Computed values

Formula & Symmetry & Functional & Result & lab value \\
\hline
SrCaZnSb$_2$ & Cmc2$_1$ & r2SCAN+rVV10 shifted to the HSE06 gap & refractive index at long wavelengths 3.28; electronic permittivity 10.7; refractive index at 589 nm 4.05; birefringence at long wavelengths 0.076; birefringence at 589 nm 0.407; onset of direct absorption at 1 per μm 0.95 eV & - \\
K$_2$PdCl$_2$F$_4$ & I4/mmm & r2SCAN shifted to the HSE06 gap & refractive index at long wavelengths 1.82; electronic permittivity 3.31; refractive index at 589 nm 1.90; birefringence at long wavelengths 0.327; birefringence at 589 nm 0.426; Abbe number 12 & - \\
PbZr(BO$_3$)$_2$ & R-3c & r2SCAN shifted to the HSE06 gap + SOC & refractive index at long wavelengths 1.96; electronic permittivity 3.84; refractive index at 589 nm 2.00; birefringence at long wavelengths 0.066; birefringence at 589 nm 0.069; Abbe number 30 & - \\
CuGa$_5$Te$_8$ & C2 & r2SCAN+rVV10 shifted to the HSE06 gap & refractive index at long wavelengths 3.16; electronic permittivity 9.99; refractive index at 589 nm 3.97; birefringence at long wavelengths 0.042; birefringence at 589 nm 0.166; onset of direct absorption at 1 per μm 1.54 eV & - \\
NaCa$_3$OsO$_6$ & R-3c & r2SCAN shifted to the HSE06 gap & refractive index at long wavelengths 2.08; electronic permittivity 4.31; refractive index at 589 nm 2.20; birefringence at long wavelengths 0.026; birefringence at 589 nm 0.033; onset of direct absorption at 1 per μm 2.74 eV & - \\
Ca$_2$SnGeSe$_4$ & P2/m & r2SCAN+rVV10 shifted to the HSE06 gap & refractive index at long wavelengths 3.05; electronic permittivity 9.32; refractive index at 589 nm 3.56; birefringence at long wavelengths 0.067; birefringence at 589 nm 0.221; onset of direct absorption at 1 per μm 1.96 eV & - \\
TlPaWO$_6$ & Imma & r2SCAN shifted to the HSE06 gap & refractive index at long wavelengths 2.14; electronic permittivity 4.57; refractive index at 589 nm 2.22; birefringence at long wavelengths 0.018; birefringence at 589 nm 0.019; Abbe number 18 & - \\
LiAg2LaCl6 & R3 & r2SCAN+rVV10 shifted to the HSE06 gap & refractive index at long wavelengths 1.85; electronic permittivity 3.44; refractive index at 589 nm 1.89; birefringence at long wavelengths 0.012; birefringence at 589 nm 0.013; Abbe number 33 & - \\
Ba2SrWO6 & P21/c & r2SCAN shifted to the HSE06 gap & refractive index at long wavelengths 2.03; electronic permittivity 4.10; refractive index at 589 nm 2.08; birefringence at long wavelengths 0.012; birefringence at 589 nm 0.012; Abbe number 28 & - \\
FrLa(CO$_3$)$_2$ & C2/c & r2SCAN shifted to the HSE06 gap & refractive index at long wavelengths 1.68; electronic permittivity 2.82; refractive index at 589 nm 1.70; birefringence at long wavelengths 0.093; birefringence at 589 nm 0.097; Abbe number 55 & - \\
BiBS$_3$O$_{12}$ & C2/c & r2SCAN shifted to the HSE06 gap + SOC & refractive index at long wavelengths 1.70; electronic permittivity 2.91; refractive index at 589 nm 1.73; birefringence at long wavelengths 0.032; birefringence at 589 nm 0.033; Abbe number 43 & - \\
Rb$_2$NaCaBr$_5$ & Cmc2$_1$ & r2SCAN+rVV10 shifted to the HSE06 gap & refractive index at long wavelengths 1.69; electronic permittivity 2.86; refractive index at 589 nm 1.72; birefringence at long wavelengths 0.015; birefringence at 589 nm 0.016; Abbe number 36 & - \\
CeGd$_2$TaO$_7$ & Cmcm & r2SCAN+U shifted to the HSE06 gap & refractive index at long wavelengths 2.02; electronic permittivity 4.07; refractive index at 589 nm 2.05; birefringence at long wavelengths 0.039; birefringence at 589 nm 0.047; Abbe number 38 & - \\
SrGeF$_6$ & R-3m & r2SCAN shifted to the HSE06 gap & refractive index at long wavelengths 1.47; electronic permittivity 2.16; refractive index at 589 nm 1.48; birefringence at long wavelengths 0.021; birefringence at 589 nm 0.021; Abbe number 110 & - \\
InV$_3$O$_8$ & P1 & r2SCAN+U shifted to the HSE06 gap & refractive index at long wavelengths 2.30; electronic permittivity 5.31; refractive index at 589 nm 2.50; birefringence at long wavelengths 0.228; birefringence at 589 nm 0.333; onset of direct absorption at 1 per μm 2.46 eV & - \\
NiBr2F8 & P-1 & r2SCAN+rVV10 shifted to the HSE06 gap & refractive index at long wavelengths 1.70; electronic permittivity 2.89; refractive index at 589 nm 1.73; birefringence at long wavelengths 0.446; birefringence at 589 nm 0.482; Abbe number 31 & - \\
Zn$_2$InCr$_3$S$_8$ & R-3m & r2SCAN shifted to the HSE06 gap & refractive index at long wavelengths 2.70; electronic permittivity 7.28; refractive index at 589 nm 2.95; birefringence at long wavelengths 0.032; birefringence at 589 nm 0.044; onset of direct absorption at 1 per μm 2.73 eV & - \\
C$_{13}$H$_{18}$BrClO$_3$ & P2$_1$ & r2SCAN+rVV10 shifted to the HSE06 gap & refractive index at long wavelengths 1.66; electronic permittivity 2.77; refractive index at 589 nm 1.69; birefringence at long wavelengths 0.089; birefringence at 589 nm 0.097; Abbe number 46 & - \\
Rb(NH3)2F & C2/c & r2SCAN shifted to the HSE06 gap & refractive index at long wavelengths 1.49; electronic permittivity 2.22; refractive index at 589 nm 1.50; birefringence at long wavelengths 0.019; birefringence at 589 nm 0.021; Abbe number 70 & - \\
C$_6$H$_{10}$MnN$_8$O & P-1 & r2SCAN+rVV10 shifted to the HSE06 gap & refractive index at long wavelengths 1.82; electronic permittivity 3.30; refractive index at 589 nm 1.88; birefringence at long wavelengths 0.329; birefringence at 589 nm 0.367; onset of direct absorption at 1 per μm 2.66 eV & - \\
Cs$_4$KNaSb$_2$ & P-6m2 & r2SCAN+rVV10 shifted to the HSE06 gap & refractive index at long wavelengths 2.59; electronic permittivity 6.71; refractive index at 589 nm 2.87; birefringence at long wavelengths 0.026; birefringence at 589 nm 0.708; onset of direct absorption at 1 per μm 1.27 eV & - \\
La$_2$MnScS$_6$ & P2$_1$/c & r2SCAN shifted to the HSE06 gap & refractive index at long wavelengths 2.99; electronic permittivity 8.95; refractive index at 589 nm 2.94; birefringence at long wavelengths 0.233; birefringence at 589 nm 0.208; onset of direct absorption at 1 per μm 0.86 eV & - \\
C$_6$H$_6$N$_4$O$_4$ & P-1 & r2SCAN+rVV10 shifted to the HSE06 gap & refractive index at long wavelengths 2.10; electronic permittivity 4.40; refractive index at 589 nm 2.39; birefringence at long wavelengths 1.035; birefringence at 589 nm 1.535; onset of direct absorption at 1 per μm 2.38 eV & - \\
MgCo$_4$O$_8$ & C2 & r2SCAN+U shifted to the HSE06 gap & refractive index at long wavelengths 2.51; electronic permittivity 6.30; refractive index at 589 nm 2.75; birefringence at long wavelengths 0.146; birefringence at 589 nm 0.219; onset of direct absorption at 1 per μm 2.74 eV & - \\
KNiFe(PO$_4$)$_2$ & P2$_1$/c & r2SCAN+U shifted to the HSE06 gap & refractive index at long wavelengths 1.72; electronic permittivity 2.96; refractive index at 589 nm 1.76; birefringence at long wavelengths 0.047; birefringence at 589 nm 0.061; Abbe number 25 & - \\
Sr$_3$(BO$_3$)$_2$ & Pnnm & r2SCAN shifted to the HSE06 gap & refractive index at long wavelengths 1.66; electronic permittivity 2.75; refractive index at 589 nm 1.67; birefringence at long wavelengths 0.021; birefringence at 589 nm 0.022; Abbe number 58 & - \\
BaSr2MgSi2O8 & P-3m1 & r2SCAN shifted to the HSE06 gap & refractive index at long wavelengths 1.74; electronic permittivity 3.04; refractive index at 589 nm 1.76; birefringence at long wavelengths 0.033; birefringence at 589 nm 0.035; Abbe number 62 & - \\
LuMoO$_4$Cl & P-1 & r2SCAN shifted to the HSE06 gap & refractive index at long wavelengths 1.98; electronic permittivity 3.94; refractive index at 589 nm 2.03; birefringence at long wavelengths 0.083; birefringence at 589 nm 0.091; Abbe number 28 & - \\
Ba$_2$AgOsO$_6$ & I4/m & r2SCAN shifted to the HSE06 gap & refractive index at long wavelengths 2.81; electronic permittivity 7.91; refractive index at 589 nm 3.12; birefringence at long wavelengths 0.211; birefringence at 589 nm 1.176; onset of direct absorption at 1 per μm 1.24 eV & - \\
Ca$_2$Mg$_5$Si$_8$O$_{22}$F$_2$ & C2/m & r2SCAN shifted to the HSE06 gap & refractive index at long wavelengths 1.58; electronic permittivity 2.50; refractive index at 589 nm 1.59; birefringence at long wavelengths 0.017; birefringence at 589 nm 0.018; Abbe number 82 & refractive index 1.581 (fluor-tremolite, monoclinic, at 589 nm, least principal value) \\
AgCuO2 & P63/mmc & r2SCAN shifted to the HSE06 gap & refractive index at long wavelengths 3.03; electronic permittivity 9.20; refractive index at 589 nm 3.73; birefringence at long wavelengths 0.016; birefringence at 589 nm 0.000; onset of direct absorption at 1 per μm 2.42 eV & - \\
Sr$_2$PtO$_4$ & Pbam & r2SCAN shifted to the HSE06 gap & refractive index at long wavelengths 2.14; electronic permittivity 4.60; refractive index at 589 nm 2.23; birefringence at long wavelengths 0.216; birefringence at 589 nm 0.248; onset of direct absorption at 1 per μm 2.77 eV & - \\